First-principles data

1. Mg$_2$InSbO$_6$ (R3): r²SCAN rms displacement along one axis at 298 K (Mg) 0.071 Å, rms displacement along one axis at 298 K (In) 0.061 Å, rms displacement along one axis at 298 K (Sb) 0.052 Å, rms displacement along one axis at 298 K (O) 0.071 Å
2. CaCuP$_2$O$_7$ (P2$_1$/c): r²SCAN rms displacement along one axis at 298 K (Ca) 0.093 Å, rms displacement along one axis at 298 K (Cu) 0.081 Å, rms displacement along one axis at 298 K (P) 0.071 Å, rms displacement along one axis at 298 K (O) 0.092 Å
3. NbRhGe (niobium rhodium germanide) (F$\bar{4}$3m): r²SCAN rms displacement along one axis at 298 K (Nb) 0.058 Å, rms displacement along one axis at 298 K (Rh) 0.059 Å, rms displacement along one axis at 298 K (Ge) 0.066 Å
4. Sr$_3$Cu$_2$O$_5$ (strontium copper oxide) (Immm): r²SCAN rms displacement along one axis at 298 K (Sr) 0.073 Å, rms displacement along one axis at 298 K (Cu) 0.069 Å, rms displacement along one axis at 298 K (O) 0.083 Å
5. Zr$_2$O(AsO$_4$)$_2$ (Cmce): r²SCAN rms displacement along one axis at 298 K (Zr) 0.063 Å, rms displacement along one axis at 298 K (As) 0.062 Å, rms displacement along one axis at 298 K (O) 0.106 Å
6. Al4SbAs3 (P-43m): r2SCAN+rVV10 rms displacement along one axis at 298 K (Al) 0.093 Å, rms displacement along one axis at 298 K (Sb) 0.087 Å, rms displacement along one axis at 298 K (As) 0.087 Å
7. dihafnium silicide (I4/mcm): r²SCAN rms displacement along one axis at 298 K (Hf) 0.057 Å, rms displacement along one axis at 298 K (Si) 0.063 Å
8. SrAlGeF (P4/nmm): r²SCAN rms displacement along one axis at 298 K (Sr) 0.097 Å, rms displacement along one axis at 298 K (Al) 0.094 Å, rms displacement along one axis at 298 K (Ge) 0.091 Å, rms displacement along one axis at 298 K (F) 0.104 Å
9. Ba5P2O2 (Ima2): r2SCAN+rVV10 rms displacement along one axis at 298 K (Ba) 0.133 Å, rms displacement along one axis at 298 K (P) 0.132 Å, rms displacement along one axis at 298 K (O) 0.141 Å
10. intermetallic SrIn$_2$ (P6$_3$/mmc): r²SCAN rms displacement along one axis at 298 K (Sr) 0.108 Å, rms displacement along one axis at 298 K (In) 0.104 Å
11. intermetallic MoAl$_4$ (Cm): r²SCAN rms displacement along one axis at 298 K (Mo) 0.055 Å, rms displacement along one axis at 298 K (Al) 0.085 Å
12. BaSb3 (C2/m): r2SCAN+rVV10 rms displacement along one axis at 298 K (Ba) 0.117 Å, rms displacement along one axis at 298 K (Sb) 0.120 Å
13. Cu2IrO5 (C2/c): r²SCAN rms displacement along one axis at 298 K (Cu) 0.072 Å, rms displacement along one axis at 298 K (Ir) 0.059 Å, rms displacement along one axis at 298 K (O) 0.081 Å
14. Rb$_6$OBr$_4$ (R$\bar{3}$c): r2SCAN+rVV10 rms displacement along one axis at 298 K (Rb) 0.163 Å, rms displacement along one axis at 298 K (O) 0.141 Å, rms displacement along one axis at 298 K (Br) 0.177 Å
15. Bi$_{10}$Mo$_3$O$_{24}$ (bismuth molybdenum oxide) (C2): r²SCAN rms displacement along one axis at 298 K (Bi) 0.094 Å, rms displacement along one axis at 298 K (Mo) 0.102 Å, rms displacement along one axis at 298 K (O) 0.135 Å
16. defect chalcopyrite cadmium gallium selenide (I$\bar{4}$): r2SCAN+rVV10 rms displacement along one axis at 298 K (Cd) 0.124 Å, rms displacement along one axis at 298 K (Ga) 0.106 Å, rms displacement along one axis at 298 K (Se) 0.107 Å